Calculated properties

a single nitrogen atom on the (100) face of copper was studied in RPBE (remark: the same calculation in r2SCAN+rVV10 missed its lab check on barriers), where its ΔE_hop, easy direction equals 1.439 eV.
Within r2SCAN+rVV10, a single Cu adatom on W(110) with Mn in a quarter of its top layer (remark: not checked against measurements; the added element's arrangement is assumed) is found to have a ΔE_hop, easy direction of 0.408 eV.
Within RPBE, an isolated W adatom on one Ir layer pseudomorphic with Ru(0001) (remark: not checked against measurements; the added element's arrangement is assumed) is found to have a ΔE_hop, easy direction of 0.677 eV.
Within RPBE, a single Cu adatom on Mo(110) with Pd in a quarter of its top layer (remark: not checked against measurements; the added element's arrangement is assumed) is found to have a ΔE_hop, easy direction of 0.384 eV and an activation energy for adatom exchange with a surface atom of 0.577 eV.